O/V(110) at -3% strain was studied in PET-MAD (a learned potential), where its energy of adsorption of oxygen at 1/4 ML surface coverage equals -6.42 eV, its energy of adsorption of additional oxygen from 1/4 up to 1/2 monolayer coverage equals -5.48 eV, its differential adsorption energy of oxygen on going from 1/2 to 1 monolayer equals -4.36 eV and its ω$_⊥$ of adsorbed O at θ = 1/4 ML equals 548 cm⁻¹. Within PET-MAD (a learned potential), O* on the Au(111)-supported Zn monolayer is found to have an energy of adsorption of oxygen at 1/4 ML surface coverage of -3.82 eV, an energy of adsorption of additional oxygen from 1/4 up to 1/2 monolayer coverage of -3.55 eV, a differential adsorption energy of oxygen on going from 1/2 to 1 monolayer of -2.02 eV and an ω$_⊥$ of adsorbed O at θ = 1/4 ML of 278 cm⁻¹. Within PET-MAD (a learned potential), O/Mg(0001) at -1% strain is found to have an energy of adsorption of oxygen at 1/4 ML surface coverage of -5.55 eV, an energy of adsorption of additional oxygen from 1/4 up to 1/2 monolayer coverage of -5.78 eV, a differential adsorption energy of oxygen on going from 1/2 to 1 monolayer of -5.75 eV and an ω$_⊥$ of adsorbed O at θ = 1/4 ML of 267 cm⁻¹. oxygen chemisorbed on a one-atom-thick beryllium overlayer on the (111) face of palladium at -1 percent strain was studied in PET-MAD (a learned potential), where its energy of adsorption of oxygen at 1/4 ML surface coverage equals -6.80 eV, its energy of adsorption of additional oxygen from 1/4 up to 1/2 monolayer coverage equals -6.26 eV, its differential adsorption energy of oxygen on going from 1/2 to 1 monolayer equals -6.16 eV and its ω$_⊥$ of adsorbed O at θ = 1/4 ML equals 547 cm⁻¹. Within PET-MAD (a learned potential), O/W(110) at +6% strain is found to have an energy of adsorption of oxygen at 1/4 ML surface coverage of -5.01 eV, an energy of adsorption of additional oxygen from 1/4 up to 1/2 monolayer coverage of -5.02 eV, a differential adsorption energy of oxygen on going from 1/2 to 1 monolayer of -4.48 eV and an ω$_⊥$ of adsorbed O at θ = 1/4 ML of 452 cm⁻¹. Within PET-MAD (a learned potential), O/Be(0001) at -1% strain is found to have an energy of adsorption of oxygen at 1/4 ML surface coverage of -4.44 eV, an energy of adsorption of additional oxygen from 1/4 up to 1/2 monolayer coverage of -4.34 eV, a differential adsorption energy of oxygen on going from 1/2 to 1 monolayer of -2.52 eV and an ω$_⊥$ of adsorbed O at θ = 1/4 ML of 494 cm⁻¹. Within PET-MAD (a learned potential), O/Ni(111) is found to have an energy of adsorption of oxygen at 1/4 ML surface coverage of -3.59 eV, an energy of adsorption of additional oxygen from 1/4 up to 1/2 monolayer coverage of -2.61 eV, a differential adsorption energy of oxygen on going from 1/2 to 1 monolayer of -0.82 eV and an ω$_⊥$ of adsorbed O at θ = 1/4 ML of 543 cm⁻¹. O/Pd(111) at -4.5% strain was studied in the mean of r2SCAN and BEEF-vdW, where its energy of adsorption of oxygen at 1/4 ML surface coverage equals -1.05 eV, its change in work function at a coverage of 1/4 monolayer equals 0.57 eV and its energy of interchanging the first and second layers of the O-covered surface equals 0.00 eV per atom. Within r2SCAN (our DFT code, free layers: 2, layers: 4), O/Ti(0001) is found to have an energy of adsorption of oxygen at 1/4 ML surface coverage of -6.38 eV and an ω$_⊥$ of adsorbed O at θ = 1/4 ML of 475 cm⁻¹. oxygen on Al(111) at -4.9% strain was studied in the mean of r2SCAN and BEEF-vdW, where its energy of adsorption of oxygen at 1/4 ML surface coverage equals -4.35 eV, its energy of adsorption of additional oxygen from 1/4 up to 1/2 monolayer coverage equals -4.32 eV, its differential adsorption energy of oxygen on going from 1/2 to 1 monolayer equals -4.57 eV, its change in work function at a coverage of 1/4 monolayer equals 0.09 eV and its energy of interchanging the first and second layers of the O-covered surface equals 0.00 eV per atom. oxygen on Re(0001) at -3% strain was studied in HSE06 (our DFT code), where its energy of adsorption of oxygen at 1/4 ML surface coverage equals -3.51 eV, its energy of adsorption of additional oxygen from 1/4 up to 1/2 monolayer coverage equals -3.48 eV, its differential adsorption energy of oxygen on going from 1/2 to 1 monolayer equals -3.27 eV and its change in work function at a coverage of 1/4 monolayer equals 0.15 eV. oxygen adsorbed on Nb(110) with a subsurface Mo layer was studied in r2SCAN (VASP), where its energy of adsorption of oxygen at 1/4 ML surface coverage equals -5.22 eV, its energy of adsorption of additional oxygen from 1/4 up to 1/2 monolayer coverage equals -5.00 eV, its change in work function at a coverage of 1/4 monolayer equals -0.06 eV and its ω$_⊥$ of adsorbed O at θ = 1/4 ML equals 484 cm⁻¹. Within PET-MAD (a learned potential), oxygen chemisorbed on a one-atom-thick aluminum overlayer on the (111) face of rhodium at +0.7 percent strain is found to have an energy of adsorption of oxygen at 1/4 ML surface coverage of -5.12 eV, an energy of adsorption of additional oxygen from 1/4 up to 1/2 monolayer coverage of -5.62 eV, a differential adsorption energy of oxygen on going from 1/2 to 1 monolayer of -6.08 eV and an ω$_⊥$ of adsorbed O at θ = 1/4 ML of 473 cm⁻¹. Within the mean of r2SCAN and BEEF-vdW, oxygen chemisorbed on a one-atom-thick titanium overlayer on the (111) face of iridium at +4 percent strain is found to have an energy of adsorption of oxygen at 1/4 ML surface coverage of -6.60 eV, a change in work function at a coverage of 1/4 monolayer of 0.20 eV and an energy of interchanging the first and second layers of the O-covered surface of 1.1 eV per atom. oxygen adsorbed on a Pt bilayer on Re(0001) was studied in r2SCAN (VASP, four layers), where its energy of adsorption of oxygen at 1/4 ML surface coverage equals -0.855 eV, its energy of adsorption of additional oxygen from 1/4 up to 1/2 monolayer coverage equals -0.284 eV, its change in work function at a coverage of 1/4 monolayer equals -0.03 eV and its ω$_⊥$ of adsorbed O at θ = 1/4 ML equals 490 cm⁻¹. O adsorbed on monolayer Ni on Rh/Cu(111) under +1.4% strain was studied in the mean of r2SCAN and BEEF-vdW, where its energy of adsorption of oxygen at 1/4 ML surface coverage equals -2.50 eV, its energy of adsorption of additional oxygen from 1/4 up to 1/2 monolayer coverage equals -1.83 eV, its differential adsorption energy of oxygen on going from 1/2 to 1 monolayer equals -0.392 eV, its change in work function at a coverage of 1/4 monolayer equals 0.88 eV, its ω$_⊥$ of adsorbed O at θ = 1/4 ML equals 467 cm⁻¹ and its energy of interchanging the first and second layers of the O-covered surface equals 0.30 eV per atom. Within PET-MAD (a learned potential), oxygen on a monolayer of Re on Ag(111) is found to have an energy of adsorption of oxygen at 1/4 ML surface coverage of -6.14 eV, an energy of adsorption of additional oxygen from 1/4 up to 1/2 monolayer coverage of -4.59 eV, a differential adsorption energy of oxygen on going from 1/2 to 1 monolayer of -3.87 eV and an ω$_⊥$ of adsorbed O at θ = 1/4 ML of 359 cm⁻¹. oxygen on a monolayer of Pt on Os(0001) at +8% strain was studied in PET-MAD (a learned potential), where its energy of adsorption of oxygen at 1/4 ML surface coverage equals -2.26 eV, its energy of adsorption of additional oxygen from 1/4 up to 1/2 monolayer coverage equals -1.72 eV, its differential adsorption energy of oxygen on going from 1/2 to 1 monolayer equals -0.696 eV and its ω$_⊥$ of adsorbed O at θ = 1/4 ML equals 355 cm⁻¹. oxygen on Y(0001) at -4% strain was studied in PET-MAD (a learned potential), where its energy of adsorption of oxygen at 1/4 ML surface coverage equals -7.21 eV, its energy of adsorption of additional oxygen from 1/4 up to 1/2 monolayer coverage equals -7.06 eV, its differential adsorption energy of oxygen on going from 1/2 to 1 monolayer equals -7.32 eV and its ω$_⊥$ of adsorbed O at θ = 1/4 ML equals 371 cm⁻¹. Within BEEF-vdW (Quantum ESPRESSO, free layers: 2, k points: 12, layers: 4, spin orbit: False), oxygen adsorbed on Ta(110) with a subsurface Nb layer is found to have an energy of adsorption of oxygen at 1/4 ML surface coverage of -4.95 eV and a change in work function at a coverage of 1/4 monolayer of -0.28 eV. oxygen on a monolayer of Pt on Ir(111) was studied in r2SCAN (VASP, free layers: 2, k points: 12, layers: 4), where its energy of adsorption of oxygen at 1/4 ML surface coverage equals -0.726 eV, its energy of adsorption of additional oxygen from 1/4 up to 1/2 monolayer coverage equals -0.178 eV, its differential adsorption energy of oxygen on going from 1/2 to 1 monolayer equals 0.982 eV and its change in work function at a coverage of 1/4 monolayer equals 0.36 eV. an O adlayer on a monolayer Ti film on V(110) under an imposed strain of +4% was studied in BEEF-vdW (VASP, free layers: 3, k points: 12, layers: 6), where its energy of adsorption of oxygen at 1/4 ML surface coverage equals -5.46 eV and its change in work function at a coverage of 1/4 monolayer equals -0.15 eV. Within PET-MAD (a learned potential), oxygen on a monolayer of Mg on Ir on Mg(0001) at -2.5% strain is found to have an energy of adsorption of oxygen at 1/4 ML surface coverage of -5.43 eV, an energy of adsorption of additional oxygen from 1/4 up to 1/2 monolayer coverage of -4.98 eV, a differential adsorption energy of oxygen on going from 1/2 to 1 monolayer of -4.08 eV and an ω$_⊥$ of adsorbed O at θ = 1/4 ML of 382 cm⁻¹. oxygen chemisorbed on a one-atom-thick cadmium overlayer on the (111) face of iridium at +9 percent strain was studied in r2SCAN (VASP), where its energy of adsorption of oxygen at 1/4 ML surface coverage equals -1.09 eV, its energy of adsorption of additional oxygen from 1/4 up to 1/2 monolayer coverage equals -0.6 eV, its differential adsorption energy of oxygen on going from 1/2 to 1 monolayer equals 1.10 eV, its change in work function at a coverage of 1/4 monolayer equals 0.99 eV and its ω$_⊥$ of adsorbed O at θ = 1/4 ML equals 416 cm⁻¹.